DFT results

With GGA-PBEsol, we obtain for a (110) slab of Sc$_{3}$BC$_{3}$ (about 12 Å thick (on the ordered crystal's own axes), with Zr for the outermost Sc) a mean distance to the nearest neighbour of 1.897 Å, a height between the outermost atoms of 9.514 Å and a distance from a replaced site to the nearest atom of the rest of the film of 2.171 Å.
Calculations on Va$_\text{Ga}^{0}$ in intermetallic MgPd$_{2}$Ga (Fm$\bar{3}$m) (32-atom cell) with LAK yield a density of states within about 0.4 eV of the Fermi level of 0.398 states/eV per atom.
Calculations on a neutral Nb-on-Sc antisite in ScNb2Si2 (P4/mbm) (30-atom cell, from the pure elements) with r²SCAN yield a defect formation energy of 0.15 eV.
With WC, we obtain for intermetallic Nb$_{2}$Ru$_{3}$Al (P4/mmm) (remark: doubtful: it includes the strain energy of another functional's geometry) an energy of formation of -0.44 eV per atom.